{"formula": "tetragonal Al₂Zn₅S₈", "sg": "I4̄m2, #119", "xc": "HSE06", "theoretical bandgap energy [eV]": 3.58}
{"formula": "AcAgOSe", "sg": "P4/nmm", "case": "+1.5% biaxial strain in the (110) plane, other dimensions held", "xc": "r2SCAN", "strain energy per atom [meV atom⁻¹]": 4.424, "avg. in-plane stress (+ = tension) [GPa]": 2.136}
{"formula": "CaCdO2", "sg": "R-3m", "xc": "PBEsol", "direction-averaged hole mass mh (harmonic mean) [m_0]": 0.774, "Voigt–Reuss–Hill shear modulus [GPa]": 56.49, "modulus of elasticity (Hill average) [GPa]": 147.9, "elastic stiffness c11 [GPa]": 219.4, "elastic stiffness c12 [GPa]": 92.51}
{"formula": "Na2MgHgF6", "sg": "R3", "xc": "GW (G0W0 from PBEsol)", "theoretical bandgap energy [eV]": 6.18}
{"formula": "tetragonal AgCd", "sg": "P4/nmm, #129", "expt.": "AgCd (Pm-3m): band gap 0 eV (metallic, no gap)", "xc": "r²SCAN+D4", "theoretical bandgap energy [eV]": 0.00}
{"formula": "Cd5S2Se3", "sg": "R3m", "xc": "BLYP+D3", "cell volume per atom [Å3/atom]": 27.1}
{"formula": "MoZr2C3", "sg": "P3m1", "xc": "PET-OMat-S (machine-learned potential)", "formation enthalpy [eV atom⁻¹]": -0.04}
{"formula": "tetragonal Zr₂LuN₃", "sg": "I4/mmm, #139", "xc": "MACE-MPA-0 (machine-learned potential)", "bulk modulus K [GPa]": 229}
{"formula": "monoclinic Bi₂SrBaO₂Se₃", "sg": "Cm, #8", "xc": "SevenNet-l3i5 (machine-learned potential)", "formation enthalpy [eV atom⁻¹]": -1.51}
{"formula": "monoclinic InTlRb₂O₄", "sg": "P2/m, #10", "case": "-1% biaxial strain in the (010) plane", "xc": "MACE-MPA-0 (machine-learned potential)", "strain energy per atom [meV atom⁻¹]": 1.273, "avg. in-plane stress (+ = tension) [GPa]": -1.232}
{"formula": "orthorhombic InZr₃N", "sg": "Pmmm, #47", "xc": "SCAN", "formation enthalpy [eV atom⁻¹]": -1.04}
{"formula": "monoclinic PtPd₂K₂Te₄", "sg": "C2/m, #12", "xc": "r2SCAN", "formation enthalpy [eV atom⁻¹]": -0.70}